Computed values

According to PBE0-D3(BJ)/SMD//B3LYP-D4 with no outer waters, the aqueous-phase ligand exchange equilibrium [Ga(C<sub>3</sub>H<sub>4</sub>N<sub>2</sub>)<sub>2</sub>(H<sub>2</sub>O)<sub>4</sub>]³⁺ + C<sub>3</sub>H<sub>4</sub>N<sub>2</sub> ⇄ [Ga(C<sub>3</sub>H<sub>4</sub>N<sub>2</sub>)<sub>3</sub>(H<sub>2</sub>O)<sub>3</sub>]³⁺ + H<sub>2</sub>O (ligand, in any protonation state: imidazole) (remark: the same calculation in ωB97M-V/SMD missed its lab check; the method's mean absolute error on like measurements is 10.0 log units) has a log10 of the binding constant at 25 °C of 6.9.

At the ωB97M-V/C-PCM//B3LYP-D4 with no outer waters level, the binding of C<sub>2</sub>H<sub>8</sub>N<sub>2</sub> to [Fe(C<sub>2</sub>H<sub>8</sub>N<sub>2</sub>)<sub>2</sub>(H<sub>2</sub>O)<sub>2</sub>]³⁺ in water to give [Fe(C<sub>2</sub>H<sub>8</sub>N<sub>2</sub>)<sub>3</sub>]³⁺ and 2 H<sub>2</sub>O (ligand, in any protonation state: ethylenediamine) (remark: the same calculation in ωB97M-V/SMD missed its lab check) shows a log10 of the binding constant at 25 °C of 22.1.